At the PBE level, LaMnSn2 (space group Cmcm) shows an E_f of -0.36 eV atom⁻¹.